HSE06 hybrid DFT gives the Os_Al defect in α-Al₂O₃ (space group R3̄c, rhombohedral) (charge +3, spin 1, about C1 symmetry, nucleus: Os with 6 O at 1.83 to 1.96 Å, part of the defect and with the most spin) (remark: transition-metal guests' couplings missed their lab check; the orbital term is left out, and may be large; the isotropic part lacks core polarization; in a test radical the isotropic part was over 25% off the all-electron value) a ¹⁸⁹Os hyperfine anisotropy (A∥ − A_iso)/2 of 36.5 MHz. HSE06 hybrid DFT gives Os on Ga's site in β-Ga2O3 (space group C2/m) (charge +1, spin 1, on the Ga site with 6 O at a mean 2.00 Å, about Cs symmetry, nucleus: Os with 6 O at 1.96 to 2.06 Å, part of the defect and with the most spin) (remark: transition-metal guests' couplings missed their lab check; the orbital term is left out, and may be large; the isotropic part lacks core polarization; in a test radical the isotropic part was over 25% off the all-electron value) a ¹⁸⁹Os hyperfine anisotropy (A∥ − A_iso)/2 of 44.6 MHz. PBEsol on HSE06 geometries predicts that the Os_Si defect in beta-Si₃N₄ (charge +1, spin 1/2, about Cs symmetry, nucleus: Os with 4 N at 1.84 to 1.96 Å, part of the defect and with the most spin) (remark: transition-metal guests' couplings missed their lab check; the orbital term is left out, and may be large; the isotropic part lacks core polarization) has a ¹⁸⁹Os hyperfine anisotropy (A∥ − A_iso)/2 of -68.5 MHz. DD-PBE0 on HSE06 geometries gives the Os_Ti defect in tetragonal TiSrO₃ (space group I4/mcm, tetragonal) (charge 0, spin 1, about C1 symmetry, nucleus: Os with 6 O at 1.93 to 2.00 Å, part of the defect and with the most spin) (remark: transition-metal guests' couplings missed their lab check; some of the distortion may be the host's own; the orbital term is left out, and may be large; the isotropic part lacks core polarization) a ¹⁸⁹Os hyperfine anisotropy (A∥ − A_iso)/2 of 37.4 MHz.